First-principles data

We ran PBEsol ΔSCF on r2SCAN+rVV10 geometries on a Cl atom (in Cl5W; bonded to W; Cl-W 2.34 Å) of reacted WCl6 (split into Cl5W (on Hf and O) and Cl (on Hf)) on bare (1̄11) surface of monoclinic HfO₂ (coverage 0.76 × 10¹⁴ cm⁻²) (remark: its lab check passed, but had no case like this; other products may be lower; less sure, as electrons probably drifted into a level that the hole pulls down) and found that its binding energy E_b of the chlorine 2p3/2 level with respect to the vacuum level of the surface without adsorbates (calibrated to one measured line) is 203.76 eV.